Simulation summary

We ran PBEsol+D3(BJ) on lutetium trifluoride (P-3m1) ([1-100], [11-20] shear strain component = +1.5%) and found that its ΔE vs. the undeformed cell is 0.563 meV/atom and its shear stress component is 0.903 GPa.
We ran SevenNet-l3i5 (machine-learned potential) on ordered Hf0.75Zr0.25O2 (Pmm2) (ε = +3% along [010], all other strain components zero) and found that its ΔE vs. the undeformed cell is 10.57 meV/atom and its longitudinal stress in uniaxial tension (+) or compression (−) is 9.672 GPa.